* ZnCdMg2S4 (P3m1, No. 156), +1.2% biaxial strain parallel to (0001): GW (G0W0@r²SCAN) theoretical smallest direct gap 3.338 eV
* RbBrI6 (R-3m, No. 166), with the lattice vectors of KBrI6: HSE06 theoretical smallest direct gap 1.975 eV, hole mass (harmonic mean over directions) 1.688 m_e
* FeSi2 (Cmce): HISS theoretical smallest direct gap 2.089 eV; vs experiment: smallest direct gap = 0.89 eV (β, single crystal, n-type, extrapolated to 0 K, photoconductivity)
* In2ScAl5N8 (Cm): PBEsol theoretical smallest direct gap 2.086 eV
* KLaHf2O6 (P4/mmm): PBEsol theoretical smallest direct gap 3.596 eV
* ScCaNaF6 (P3, No. 143), with the lattice vectors of NaCaYF6: DD-r²SCANH theoretical smallest direct gap 11.72 eV
* InAl3PAs3 (Pmm2), -2.4% uniaxial strain along [001]: DD-RSH-CAM theoretical smallest direct gap 1.989 eV
* Ti2N2S (Cmc21, No. 36), +2% axial strain along [001] at fixed cross-section: GW (G0W0@r²SCAN) theoretical smallest direct gap 2.740 eV
* RhSrNaF6 (P312, No. 149), +2.4% biaxial strain parallel to (0001): HSE06 theoretical smallest direct gap 4.648 eV, energy relative to the unstrained cell 3.293 meV/atom, mean in-plane stress, positive in tension 1.604 GPa
* CuKRb2Cs2Sb2 (R-3m, No. 166), +2% biaxial strain parallel to (10-10): GW (G0W0@r²SCAN) theoretical smallest direct gap 1.572 eV
* In4Ga2Te3Se3 (P3m1): HSE06+D3 theoretical smallest direct gap 1.013 eV
* C2H6IBi (Pbca, No. 61): r²SCAN+D3(BJ)-ATM theoretical smallest direct gap 3.044 eV